{"formula": "C54 TiSi2(001) / 7 atomic planes of N-terminated rock-salt TaN(111) / C54 TiSi2(001) junction", "case": "listed from the bottom up, matched at 3:7:3 surface cells, strained by up to 0.4%, each crystal's close-packed rows turned from the last one's by 18° then 18°, with a the shortest axis and c the longest", "xc": "DFT (r2SCAN)", "remark": "an idealized interface", "net Q_Bader/A of the bottom TiSi₂ [e/nm²]": 9.1, "net Bader charge per unit area of the TaN [e/nm²]": -18.2, "Q_Bader/A of the upper TiSi₂ [e/nm²]": 9.1}
{"formula": "Mo(N(CH₃)₂)4* dissociation to Mo(CH₃NCH₂)(N(CH₃)₂)3* + H* on the Mo(110) slab with a pre-existing B adlayer of 24.0 atoms per nm²", "case": "1.75 nm² cell", "xc": "rev-vdW-DF2", "remark": "this method missed its lab check on clean surfaces' barriers; the search may have missed a lower arrangement of the layer", "barrier height from the adsorbed reactant to the transition state [eV]": 0.87, "reverse activation barrier from the separately adsorbed products [eV]": 1.89, "transition-state energy relative to the gas-phase reactant [eV]": -3.49}
{"formula": "C vacancy near the interface of SiO2 on 4H-SiC(11-20)", "case": "0.8 Å into the 4H-SiC from interface 2, at a site bonded to 1 O + 3 Si", "xc": "HISS", "remark": "one site in one model; not converged with the cell's size; a charge may be bound only by the small cell; an unsure charge correction; the same calculation in HSE06 missed its lab check", "effective correlation energy U_eff at charge state -3 [eV]": 2.50}
{"formula": "reaction Ti(HN(CH3)2)(N(CH3)2)(NH2)* → Ti(N(CH3)2)(NH2)* + HN(CH3)2* on N/Ti-terminated TiN(100)", "xc": "harmonic transition-state theory on r2SCAN+rVV10//rev-vdW-DF2", "remark": "the same calculation in rev-vdW-DF2 missed its lab check on barriers", "lg(k_fwd/s⁻¹) at 200 °C": 7.2, "lg(k_fwd/s⁻¹) at 300 °C": 8.4, "lg(k_fwd/s⁻¹) at 400 °C": 9.3, "log₁₀(k_−1/s⁻¹), reverse step, per site with θ = 1 for each reacting adsorbate, T = 300 °C": 7.4}
{"formula": "adsorbed layer of I atoms on Si-terminated Mo₃Si(110)", "case": "1.35 nm² cell", "xc": "r2SCAN+rVV10//rev-vdW-DF2", "remark": "not checked against measurements", "average formation energy per adsorbate at a coverage of 0.7 nm⁻², relative to gas-phase I2 [eV]": -1.51, "average formation energy per adsorbate at a coverage of 1.5 nm⁻², relative to gas-phase I2 [eV]": -1.54, "average formation energy per adsorbate at a coverage of 4.4 nm⁻², relative to gas-phase I2 [eV]": -1.59, "average formation energy per adsorbate at a coverage of 5.2 nm⁻², relative to gas-phase I2 [eV]": -1.60, "average formation energy per adsorbate at a coverage of 5.9 nm⁻², relative to gas-phase I2 [eV]": -1.62, "average formation energy per adsorbate at a coverage of 6.7 nm⁻², relative to gas-phase I2 [eV]": -1.46}
{"formula": "an isolated pair of neutral Se and La atoms", "case": "lowest electronic state found, relative to the separate atoms", "xc": "scalar-relativistic Hartree-Fock", "remark": "not checked against measurements", "interatomic potential at 0.7 Å [eV]": 927.2, "interatomic potential at 0.8 Å [eV]": 561.2, "interatomic potential at 0.9 Å [eV]": 355.0, "interatomic potential at 1 Å [eV]": 235.2, "interatomic potential at 1.1 Å [eV]": 160.2, "interatomic potential at 1.2 Å [eV]": 110.1}
{"formula": "α-phase In₂Se₃ monolayer", "case": "at -1% biaxial strain, in a form with sixfold metals and the middle anion moved towards a lower metal, on the polar form's lattice", "xc": "DFT (r2SCAN)", "remark": "not checked against measurements", "ΔE relative to the polar phase [meV per 5-atom cell]": 30.24}
{"formula": "first intermediate in the aqueous cleavage of the Si-Si bond of SiF-Si at a corner of a ten-atom cage cut from silicon and capped with H, as on a (111) face (a cluster model of silicon) by OH⁻", "case": "3 further explicit waters, etchant at 1 mol/L, associative path; at this point: adduct", "xc": "ωB97M-V/SMD//B3LYP-D4", "Wiberg bond index (WBI) for the Si-Si bond to the departing group": 0.91, "partial charge on the central Si from IAO population analysis [e]": 0.80, "leaving-silicon IAO charge [e]": 0.15, "Wiberg bond order of the new Si–O bond": 0.66}
{"formula": "gaseous RuI(CO)2⁻", "case": "anion of: dicarbonyliodoruthenium", "xc": "ωB97M-V//ωB97X-D3(BJ)", "ground-state 2S + 1 value": 1}
{"formula": "the reaction NbCl* → Nb* + Cl* on Si-terminated NbSi2(10-12)", "xc": "r2SCAN+rVV10//rev-vdW-DF2", "remark": "the same calculation in rev-vdW-DF2 missed its lab check", "barrier height from the adsorbed reactant to the transition state [eV]": 1.29}
{"formula": "zinc-blende GaSb", "case": "Sb-site Ge (GeSb), charge -1, no free-carrier scattering, 1e20 defects/cm³", "xc": "HSE06 (partly with r2SCAN force constants) + T-matrix and Boltzmann transport", "remark": "the same calculation in r2SCAN missed its lab check on dopants that give free carriers; the defect's scattering is probably a little low", "average inverse phonon lifetime due to defects at 0.5 THz [ns⁻¹]": 0.0088, "average inverse phonon lifetime due to defects at 1 THz [ns⁻¹]": 0.18, "average inverse phonon lifetime due to defects at 1.5 THz [ns⁻¹]": 2.8, "average inverse phonon lifetime due to defects at 2 THz [ns⁻¹]": 14, "average inverse phonon lifetime due to defects at 3 THz [ns⁻¹]": 5.6}
{"formula": "gaseous AuCl(C2H4)", "case": "name: chloro(ethylene)gold", "xc": "ωB97M-V//ωB97X-D3(BJ)", "remark": "not checked against measurements", "vertical ionisation energy (VIE) [eV]": 9.70, "IP_ad [eV]": 9.65, "vertical electron affinity (VEA) [eV]": 0.08, "adiabatic electron affinity [eV]": 0.77, "vertical detachment energy of the anion [eV]": 2.15}